Computed values

*CH3CH2C → *CH3CHC + *H on Mo3Si(110) (Si-terminated) by rev-vdW-DF2 → dTS(C-H), breaking bond 1.65 angstrom, imaginary frequency of the transition state (magnitude, rigid slab) 778 cm⁻¹, total net Bader charge of the adsorbed species in the TS geometry -1.33 e, zero-point energy correction to the forward activation energy -0.13 eV
reaction chd* → cyclo[CH2CHCHCHCHCH]* + H* on Si-terminated hexagonal MoSi2(10-11), chd: 1,3-cyclohexadiene by rev-vdW-DF2 → dTS(C-H), breaking bond 1.84 angstrom, imaginary frequency of the transition state (magnitude, rigid slab) 565 cm⁻¹, total net Bader charge of the adsorbed species in the TS geometry -1.29 e, zero-point energy correction to the forward activation energy -0.20 eV
CH(ads) → C(ads) + H(ads) on Mo(321) by rev-vdW-DF2 → dTS(C-H), breaking bond 1.55 angstrom, imaginary frequency of the transition state (magnitude, rigid slab) 1167 cm⁻¹, total net Bader charge of the adsorbed species in the TS geometry -1.24 e, zero-point energy correction to the forward activation energy -0.12 eV
dissociation of C2H4* into CH2CH* and H* on the Si-terminated TiSi(210) surface (lattice parameters b < c < a) by rev-vdW-DF2 → dTS(C-H), breaking bond 1.48 angstrom, imaginary frequency of the transition state (magnitude, rigid slab) 791 cm⁻¹, total net Bader charge of the adsorbed species in the TS geometry -1.17 e, zero-point energy correction to the forward activation energy -0.10 eV
reaction RuCp2* + O* → Ru(cyclo[CCHCHCHCH])(Cp)* + OH* on Ru(10-11) by rev-vdW-DF2 → dTS(C-H), breaking bond 1.44 angstrom, length of the forming H-O bond in the transition state 1.28 angstrom, imaginary frequency of the transition state (magnitude, rigid slab) 1514 cm⁻¹, total net Bader charge of the adsorbed species in the TS geometry -0.87 e, zero-point energy correction to the forward activation energy -0.17 eV
dissociation of adsorbed CH3NHCH2 into adsorbed CH3NHCH and H on Ni(111) by rev-vdW-DF2 → dTS(C-H), breaking bond 1.71 angstrom, imaginary frequency of the transition state (magnitude, rigid slab) 816 cm⁻¹, total net Bader charge of the adsorbed species in the TS geometry -0.21 e, zero-point energy correction to the forward activation energy -0.13 eV
reaction cod* + O* → cyclo[CCH2CH2CHCHCH2CH2CH]* + OH* on Ir(111), cod: 1,5-cyclooctadiene by rev-vdW-DF2 → dTS(C-H), breaking bond 1.33 angstrom, length of the forming H-O bond in the transition state 1.28 angstrom, imaginary frequency of the transition state (magnitude, rigid slab) 1379 cm⁻¹, total net Bader charge of the adsorbed species in the TS geometry -0.66 e, zero-point energy correction to the forward activation energy -0.16 eV
the reaction cyclo[CCHCHCHCH]* → cyclo[CCCHCHCH]* + H* on Ni-terminated δ-Ni2Si(100) (axes b < a < c) by rev-vdW-DF2 → dTS(C-H), breaking bond 1.85 angstrom, imaginary frequency of the transition state (magnitude, rigid slab) 538 cm⁻¹, total net Bader charge of the adsorbed species in the TS geometry -0.97 e, zero-point energy correction to the forward activation energy -0.19 eV
reaction chd* → cyclo[CH2CHCHCHCHCH]* + H* on Al-terminated Al3Ti(110), chd: 1,3-cyclohexadiene by rev-vdW-DF2 → dTS(C-H), breaking bond 1.59 angstrom, imaginary frequency of the transition state (magnitude, rigid slab) 1120 cm⁻¹, total net Bader charge of the adsorbed species in the TS geometry -0.87 e, zero-point energy correction to the forward activation energy -0.18 eV
reaction Ni(tmeda)Cl2* → Ni(CH3N(CH3)CH2CHN(CH3)CH3)Cl2* + H* on Si-terminated NiSi2(111), tmeda: tetramethylethylenediamine by rev-vdW-DF2 (remark: a much lower path may exist; it probably has a faster way to split) → dTS(C-H), breaking bond 1.78 angstrom, imaginary frequency of the transition state (magnitude, rigid slab) 465 cm⁻¹, total net Bader charge of the adsorbed species in the TS geometry -0.16 e, zero-point energy correction to the forward activation energy -0.17 eV
the reaction cyclo[CH(CH3)CH2CH2CH2CH2]* → cyclo[C(CH3)CH2CH2CH2CH2]* + H* on Rh(211) by rev-vdW-DF2 → dTS(C-H), breaking bond 1.46 angstrom, imaginary frequency of the transition state (magnitude, rigid slab) 698 cm⁻¹, total net Bader charge of the adsorbed species in the TS geometry 0.10 e, zero-point energy correction to the forward activation energy -0.15 eV
dissociation of adsorbed CHCHCHC into adsorbed CCHCHC and adsorbed H on the Si-terminated (021) surface of C49-TiSi2 (indexed with a < c < b) by rev-vdW-DF2 → dTS(C-H), breaking bond 1.63 angstrom, imaginary frequency of the transition state (magnitude, rigid slab) 950 cm⁻¹, total net Bader charge of the adsorbed species in the TS geometry -3.05 e, zero-point energy correction to the forward activation energy -0.16 eV
the reaction CH3CH* → CH2CH* + H* on Al/Ni-terminated NiAl(110) by rev-vdW-DF2 → dTS(C-H), breaking bond 1.56 angstrom, imaginary frequency of the transition state (magnitude, rigid slab) 914 cm⁻¹, total net Bader charge of the adsorbed species in the TS geometry -0.99 e, zero-point energy correction to the forward activation energy -0.13 eV
elementary step CH3N(CH2)CHC(CH2)O* + O* → CH2N(CH2)CHC(CH2)O* + OH* on Cu(111) by rev-vdW-DF2 → dTS(C-H), breaking bond 1.47 angstrom, length of the forming H-O bond in the transition state 1.14 angstrom, imaginary frequency of the transition state (magnitude, rigid slab) 1034 cm⁻¹, total net Bader charge of the adsorbed species in the TS geometry -1.32 e, zero-point energy correction to the forward activation energy -0.15 eV
dissociation of adsorbed CH3C(O)NCH into adsorbed CH3C(O)NC and H on Co(0001) by rev-vdW-DF2 → dTS(C-H), breaking bond 1.39 angstrom, imaginary frequency of the transition state (magnitude, rigid slab) 174 cm⁻¹, total net Bader charge of the adsorbed species in the TS geometry -0.78 e, zero-point energy correction to the forward activation energy -0.13 eV
surface step CH3NC(CH3)NCH2(ads) → CH3NC(CH3)NCH(ads) + H(ads) on CsCl-structured RuSi(110) with mixed Ru/Si termination by rev-vdW-DF2 → dTS(C-H), breaking bond 1.61 angstrom, imaginary frequency of the transition state (magnitude, rigid slab) 684 cm⁻¹, total net Bader charge of the adsorbed species in the TS geometry -0.92 e, zero-point energy correction to the forward activation energy -0.14 eV
dissociation of adsorbed CH2NC into adsorbed CHNC and an adsorbed H atom on Si-terminated IrSi(011) (axes b < a < c) by rev-vdW-DF2 → dTS(C-H), breaking bond 1.54 angstrom, imaginary frequency of the transition state (magnitude, rigid slab) 777 cm⁻¹, total net Bader charge of the adsorbed species in the TS geometry -0.88 e, zero-point energy correction to the forward activation energy -0.17 eV
*CH3C(CH)C(CH2)CH2 → *CH3C(C)C(CH2)CH2 + *H on RuAl(100) (Al-terminated) by rev-vdW-DF2 → dTS(C-H), breaking bond 1.82 angstrom, imaginary frequency of the transition state (magnitude, rigid slab) 708 cm⁻¹, total net Bader charge of the adsorbed species in the TS geometry -2.89 e, zero-point energy correction to the forward activation energy -0.19 eV
*CHOH → *COH + *H on TaSi2(10-12) (Si-terminated) by rev-vdW-DF2 (remark: the surface itself rearranges) → dTS(C-H), breaking bond 1.74 angstrom, imaginary frequency of the transition state (magnitude, rigid slab) 900 cm⁻¹, total net Bader charge of the adsorbed species in the TS geometry -1.32 e, zero-point energy correction to the forward activation energy -0.16 eV
CH3CCHC* → CH2CCHC* + H* on Al/Ir-terminated IrAl(110) by rev-vdW-DF2 → dTS(C-H), breaking bond 1.41 angstrom, imaginary frequency of the transition state (magnitude, rigid slab) 451 cm⁻¹, total net Bader charge of the adsorbed species in the TS geometry -1.41 e, zero-point energy correction to the forward activation energy -0.11 eV
CH3CH(CH3)NCHCHNC(CH3)CH3* → CH3CH(CH3)NCHCHNC(CH2)CH3* + H* on Ni/Si-terminated NiSi(111) by rev-vdW-DF2 → dTS(C-H), breaking bond 1.47 angstrom, imaginary frequency of the transition state (magnitude, rigid slab) 1042 cm⁻¹, total net Bader charge of the adsorbed species in the TS geometry -1.55 e, zero-point energy correction to the forward activation energy -0.14 eV
elementary step *CH3CH2C → *CH3CHC + *H over Sc/Si-terminated ScSi(010) (lattice parameters ordered c < a < b) by rev-vdW-DF2 → dTS(C-H), breaking bond 1.91 angstrom, imaginary frequency of the transition state (magnitude, rigid slab) 576 cm⁻¹, total net Bader charge of the adsorbed species in the TS geometry -1.88 e, zero-point energy correction to the forward activation energy -0.18 eV
the reaction WH2Cp2* + O* → WH2(cyclo[CCHCHCHCH])(Cp)* + OH* on W(110) by rev-vdW-DF2 (remark: the barrier may be far too high, as the path may not begin at the reactant's lowest pose) → dTS(C-H), breaking bond 1.62 angstrom, length of the forming H-O bond in the transition state 1.16 angstrom, imaginary frequency of the transition state (magnitude, rigid slab) 1145 cm⁻¹, total net Bader charge of the adsorbed species in the TS geometry -2.26 e, zero-point energy correction to the forward activation energy -0.18 eV
Rh(CH2CHCH2)3* → Rh(CH2CHCH2)2(CH2CHCH)* + H* on Al/Rh-terminated RhAl(110) by rev-vdW-DF2 (remark: the barrier may be too low, as DFT didn't follow the whole path) → dTS(C-H), breaking bond 1.62 angstrom, imaginary frequency of the transition state (magnitude, rigid slab) 725 cm⁻¹, total net Bader charge of the adsorbed species in the TS geometry -0.19 e, zero-point energy correction to the forward activation energy -0.13 eV
reaction Cu(dmap)2* → Cu(CH3N(CH3)CH2CH(CH2)O)(dmap)* + H* on Al-terminated θ-CuAl2(001), dmap: 1-dimethylamino-2-propoxide by rev-vdW-DF2 → dTS(C-H), breaking bond 1.64 angstrom, imaginary frequency of the transition state (magnitude, rigid slab) 1224 cm⁻¹, total net Bader charge of the adsorbed species in the TS geometry -3.11 e, zero-point energy correction to the forward activation energy -0.23 eV
hydrogen transfer from adsorbed CH2CH to the N-terminated ε-TaN(10-11) surface to form adsorbed C2H2 by rev-vdW-DF2 (remark: the barrier may be too low, as DFT didn't follow the whole path) → dTS(C-H), breaking bond 1.74 angstrom, imaginary frequency of the transition state (magnitude, rigid slab) 567 cm⁻¹, total net Bader charge of the adsorbed species in the TS geometry -1.29 e, zero-point energy correction to the forward activation energy -0.09 eV
*CH3CHCH → *CH2CHCH + *H on CoSi2(111) (Si-terminated) by rev-vdW-DF2 → dTS(C-H), breaking bond 1.57 angstrom, imaginary frequency of the transition state (magnitude, rigid slab) 1124 cm⁻¹, total net Bader charge of the adsorbed species in the TS geometry -0.90 e, zero-point energy correction to the forward activation energy -0.20 eV